Calculated properties

[revPBE0] PbN3Br [Pnma], carbon incorporated on the nitrogen sublattice (site 3 of 3), site fraction 1/24 (remark: doubtful): calculated widest band gap in the vicinity of the Fermi level = 2.236 eV
[HSE12] murdochite-type Mg6MnO8: calculated widest band gap in the vicinity of the Fermi level = 4.639 eV, calculated ε(lowest unoccupied) − ε(highest occupied) = 4.639 eV, largest local magnetic moment (spin contribution) = 2.841 Bohr magnetons
[HSE06] Ba3Mg2Cu2Sb4 [P-3m1], strontium incorporated on the barium sublattice (12-fold site), site fraction 1/12: calculated widest band gap in the vicinity of the Fermi level = 0.745 eV, calculated ε(lowest unoccupied) − ε(highest occupied) = 0.745 eV
[HSE06] Sr2AlNbO6 [I4/m]: calculated widest band gap in the vicinity of the Fermi level = 4.587 eV, calculated ε(lowest unoccupied) − ε(highest occupied) = 4.587 eV